{"compound": "amorphous In-Ga-Zn oxide (In:Ga:Zn = 3:2:1)", "system": "Ga atom (bonded to 5 O at 1.85 to 2.04 Å), defect-free, quenched sample 3", "method": "r2SCAN meta-GGA", "remark": "such values missed their lab check; a learned potential made the glass", "C_Q(⁷¹Ga) [MHz]": 9.9, "EFG asymmetry parameter η": 0.54}
{"compound": "m-HfO2", "system": "interstitial hydrogen adjacent to a scandium-on-hafnium substitution (H_i–Sc_Hf), charge -1, spin 1/2, about C1 symmetry, nucleus: Hf with 7 O at 2.04 to 2.26 Å, 5.79 Å from the atom with the most spin", "method": "HSE06 hybrid DFT", "remark": "hardly checked against measurements for such a metal; this charge is never the stable one; the orbital term is left out, and may be large; the isotropic part lacks core polarization", "¹⁷⁷Hf A-tensor eigenvalue of smallest magnitude [MHz]": 21.2, "¹⁷⁷Hf A-tensor eigenvalue of intermediate magnitude [MHz]": 22.3, "¹⁷⁷Hf HFC principal value Aii (greatest in magnitude) [MHz]": 22.9}
{"compound": "bilayer of GaSe-type Ga2SeTe (Te-Ga-Ga-Se from the bottom) on SnSe2 in AbC CbbC stacking", "system": "anion positions in capital letters, lowest plane first, strained to remove the lattice mismatch", "method": "DFT-LDA", "remark": "not checked against measurements; rough, as the gap is nearly or fully closed", "energy relative to AbC AccA stacking [meV per unit cell]": 95.74, "spacing of the atomic planes bounding the van der Waals gap [Å]": 3.888, "Δφ (electrostatic potential in vacuum, above minus below) [mV]": 224.7}
{"compound": "initially bare Ir(100), after adsorbing 0.9 S per nm²", "system": "1.18 nm² cell", "method": "RPBE//r2SCAN+rVV10", "remark": "r2SCAN+rVV10 missed its lab check on level shifts", "surface work function [eV]": 5.32, "work function change relative to the unmodified surface [eV]": -0.08}
{"compound": "Ti2AlC", "space_group": "P63/mmc, hexagonal", "system": "chlorine diffusing interstitially", "method": "r2SCAN+rVV10 on rescaled r2SCAN geometries", "remark": "not checked against measurements; a lower path may have been missed", "Em in the (001) plane (w/o ZPE) [eV]": 1.13, "activation energy for migration in the (001) plane including r2SCAN zero-point energy [eV]": 1.11}
{"compound": "monoclinic ZrO2", "space_group": "P21/c", "system": "Mg on Zr's site next to N on O's site, charge 0, spin 1/2, on the O site with 3 Zr at a mean 2.09 Å, about C1 symmetry, nucleus: Zr with 6 O at 2.05 to 2.31 Å and 1 N at 2.26 Å, 2.26 Å from the atom with the most spin", "method": "DD-PBE0 on HSE06 geometries", "quadrupolar coupling constant of ⁹¹Zr [MHz]": -30.0, "Voronoi spin population of the atom [electrons]": -0.003}
{"compound": "α-cristobalite SiO2(101) with 4.9 single silanols per nm²", "system": "loss peak (mostly the O-H stretch of weakly hydrogen-bonded OH bonded to Si) in the infrared difference spectrum (after less before, reacting groups only, field normal to the surface, 20 cm-1 line width) of the step O-H* + SiH2I2 → O-SiH2I* + HI, 1.6 nm² cell", "method": "r2SCAN+rVV10", "remark": "not checked against measurements; the product may have lower forms", "IR intensity loss per cell (equivalent single line of the same peak height) [km/mol]": 8.9}
{"compound": "nonpolar Pbcn phase of HfO2 with 3.12% of the cations replaced by La, 3.12% by Y and 1.56% of the O atoms removed for charge neutrality", "system": "stress-free, Hf30LaYO63 SQS supercell, one configuration", "method": "r2SCAN+rVV10", "average Bader charge per La atom [e]": 2.14, "average Bader charge per Hf atom [e]": 2.73, "average Bader charge per Y atom [e]": 2.27, "average Bader charge per O atom [e]": -1.37}